Calculated properties

r²SCAN+rVV10 with HSE06 band edges gives a Mg vacancy (V$_{Mg}$) in trigonal ordered MgTe$_{0.5}$Se$_{0.5}$ in P3m1, #156 (Wyckoff site 1a, x = 0, y = 0, z = 0) a (1−/2−) charge transition level above the VBM of 1.40 eV and a (1−/2−) charge transition level below the CBM of 1.26 eV.
r²SCAN+rVV10 with HSE06 band edges predicts that a N vacancy (V$_{N}$) in triclinic C$_{14}$H$_{14}$N$_{12}$O$_{6}$Zn in P$\bar{1}$, #2 (2i site at (0.0, 0.1, 0.24)) (remark: further charges may be stable) has a (0/1−) charge transition level above the VBM of 2.81 eV and a (0/1−) charge transition level below the CBM of 1.33 eV.
r²SCAN with HSE06 band edges predicts that interstitial H (H$_{i}$) in cubic Mg$_{2}$Si in Fm$\bar{3}$m, #225 (remark: further charges may be stable) has a (1+/1−) charge transition level above the VBM of 0.52 eV and a (1+/1−) charge transition level below the CBM of 0.05 eV.
HSE06 predicts that a S antisite on the Ga site (S$_{Ga}$) in orthorhombic Ga$_{5}$As$_{3}$S$_{3}$ in Pmm2, #25 (Wyck. 2h, x/a = 0.5, y/b = 0.17, z/c = 0.5) (remark: further charges may be stable) has a (1+/0) charge transition level above the VBM of 0.59 eV, a (1+/0) charge transition level below the CBM of 1.12 eV, a (0/1−) charge transition level above the VBM of 0.64 eV, a (0/1−) charge transition level below the CBM of 1.07 eV, a (1−/3−) charge transition level above the VBM of 1.65 eV and a (1−/3−) charge transition level below the CBM of 0.06 eV.